First-principles data

HSE12s run on Ta3Pd (Cmmm), at 8 GPa finished: computed E_gap = 0.00 eV